First-principles data

crystal & symmetry & method & remark & formation enthalpy [eV per atom] & lab value \\
\hline
CsOsF6 & R-3m & WC & - & -2.28 & - \\
Na2PbGeCl6 & R3 & MACE-MPA-0 (machine-learned potential) & - & -1.43 & - \\
Ru2InSn & P4/mmm & PBEsol & - & -0.05 & - \\
SrCaNI & P$\bar{3}$m1 & TM & - & -1.28 & - \\
TaMo$_7$ & Cmmm & vdW-DF2 & doubtful: it includes the strain energy of another functional's geometry & 0.01 & - \\
Co$_4$P$_4$SeS$_3$ & R3 & PET-OMat-S (machine-learned potential) & - & -0.53 & - \\
Mg2La3Zn & Cmmm & PET-OMat-S (machine-learned potential) & - & -0.18 & - \\
WSi$_3$C$_4$ & Amm2 & rSCAN & doubtful: it includes the strain energy of another functional's geometry & 0.12 & - \\
Ga$_4$PN$_2$Sb & Pm & HSE06 & - & -0.15 & - \\
SrSiO3 & Pm-3m & revTPSS & - & -2.86 & SrSiO3 (C2/c): formation enthalpy = -1633.9 kJ/mol (298 K) \\
Sc$_3$Zr & Pm$\bar{3}$m & PBEsol & - & 0.03 & - \\
Nb$_2$Se$_5$ & Fdd2 & AM05 & doubtful: it includes the strain energy of another functional's geometry & -0.41 & - \\